{"compound": "YScIn2N4", "space_group": "I-4m2", "method": "DFT-r2SCAN", "effective mass of electrons [m_e]": 0.21}
{"compound": "Ga2Si2O7", "space_group": "No. 12", "method": "DFT (LDA)", "effective mass of electrons [m_e]": 0.39}
{"compound": "zircon-type ScPO4", "space_group": "I41/amd", "system": "+2.4% uniaxial strain along [100], other dimensions held", "method": "mBJ", "effective mass of electrons [m_e]": 6.51}
{"compound": "MgZn6Se5Te2", "space_group": "No. 160", "system": "-0.8% equibiaxial strain in (0001)", "method": "DFT-r2SCAN", "effective mass of electrons [m_e]": 0.13}
{"compound": "K2AgAuO2", "space_group": "No. 12", "method": "EV93", "remark": "doubtful", "effective mass of electrons [m_e]": 0.86}
{"compound": "ordered Cd0.75Hg0.25Te", "space_group": "No. 42", "system": "+1.5% axial strain along [110] at fixed cross-section", "method": "DFT-r2SCAN", "effective mass of electrons [m_e]": 0.06}
{"compound": "Ga2B2P3Sb", "space_group": "No. 160", "system": "+3% equibiaxial strain in (0001)", "method": "TASK", "effective mass of electrons [m_e]": 0.19}
{"compound": "C5H3Br2N", "space_group": "No. 42", "method": "r2SCAN+rVV10", "remark": "doubtful", "effective mass of electrons [m_e]": 2.27}
{"compound": "C6Br4O6Ru2", "space_group": "No. 12", "system": "+1.2% [100]/[010] shear strain", "method": "GAM", "remark": "doubtful", "effective mass of electrons [m_e]": 3.87}
{"compound": "Mg6TiS8", "space_group": "No. 225", "method": "DFT-r2SCAN", "effective mass of electrons [m_e]": 1.28}
{"compound": "4H-zinc monosulfide", "space_group": "No. 186", "method": "DFT-PBEsol", "effective mass of electrons [m_e]": 0.17, "measured": "ZnS (phase not stated): electron mass = 0.28 m_e (300 K)"}
{"compound": "ordered MgMo0.75W0.25N2", "space_group": "No. 44", "method": "MGGAC", "effective mass of electrons [m_e]": 0.62}
{"compound": "SrMg2P2O8", "space_group": "No. 148", "method": "AM05", "effective mass of electrons [m_e]": 0.44}
{"compound": "B6NP5", "space_group": "No. 25", "system": "+1.5% equibiaxial strain in (001)", "method": "r2SCAN+D4", "effective mass of electrons [m_e]": 0.37}
{"compound": "hexagonal diamond elemental silicon", "space_group": "No. 194", "system": "+2.25% [11-20]/[0001] shear strain", "method": "DFT-r2SCAN", "remark": "doubtful", "effective mass of electrons [m_e]": 0.27, "measured": "unstrained Si (phase not stated): electron mass = 0.19 m_e (lowest value of the anisotropic mass)"}
{"compound": "N", "space_group": "Immm", "system": "at 1.5 GPa", "method": "TASK", "effective mass of electrons [m_e]": 1.89}
{"compound": "C9H6AuClN3PS3", "space_group": "No. 2", "system": "under an applied pressure of 6 GPa", "method": "r2SCAN+D3(BJ)", "remark": "doubtful: the cell isn't fully relaxed", "effective mass of electrons [m_e]": 3.37}
{"compound": "Bi2CuAgO4", "space_group": "No. 187", "method": "DFT-r2SCAN", "effective mass of electrons [m_e]": 0.43}
{"compound": "HfSHCl", "space_group": "No. 160", "method": "rVV10", "effective mass of electrons [m_e]": 0.79}
{"compound": "C18H10Cl2Sb2", "space_group": "No. 14", "method": "r2SCAN+D3(BJ)", "effective mass of electrons [m_e]": 1.79}
{"compound": "V2OH2F2", "space_group": "No. 15", "system": "+1.2% [010]/[001] shear strain", "method": "DFT-HSE06", "remark": "doubtful", "effective mass of electrons [m_e]": 2.84}
{"compound": "InN (indium mononitride)", "space_group": "No. 160", "method": "MVS", "effective mass of electrons [m_e]": 0.04, "measured": "InN (phase not stated): electron mass = 0.07 m_e (low doping, approximate)"}
{"compound": "C7H5Br2NO2", "space_group": "No. 2", "system": "uniaxial strain ε = -3% along [001]", "method": "r2SCAN+D3(BJ)", "remark": "doubtful", "effective mass of electrons [m_e]": 6.13}
{"compound": "ordered LaTa0.5Nb0.5O4", "space_group": "No. 2", "system": "keeping the Lu2TaNbO8 lattice", "method": "DFT-PBEsol", "effective mass of electrons [m_e]": 2.12}
{"compound": "K2CuAuCl6", "space_group": "No. 139", "method": "DFT-r2SCAN", "remark": "doubtful: the gap is so narrow that the bands may be inverted", "effective mass of electrons [m_e]": 0.17}
{"compound": "CsKLaBiTe4", "space_group": "No. 10", "method": "DFT-HSE06", "remark": "doubtful", "effective mass of electrons [m_e]": 0.24}
{"compound": "SrPdBr6", "space_group": "No. 148", "method": "DFT-r2SCAN", "effective mass of electrons [m_e]": 1.85}
{"compound": "Lu2Cu2SrPbS6", "space_group": "Amm2", "system": "-1.5% uniaxial strain along [100]", "method": "DFT-HSE06", "remark": "doubtful", "effective mass of electrons [m_e]": 0.61}
{"compound": "RhTeBr", "space_group": "P3m1", "method": "rev-vdW-DF2", "effective mass of electrons [m_e]": 0.75}
{"compound": "36H-carborundum", "system": "uniaxial strain ε = +3% along [0001]", "method": "GFN1-xTB (tight binding)", "effective mass of electrons [m_e]": 0.76, "measured": "unstrained SiC (phase not stated): electron mass = 0.6 m_e"}
{"compound": "Li2BaNb2O7", "space_group": "No. 139", "method": "TASK", "effective mass of electrons [m_e]": 0.47}
{"compound": "HgMg4S5", "space_group": "I-4", "method": "DFT-PBEsol", "effective mass of electrons [m_e]": 0.26}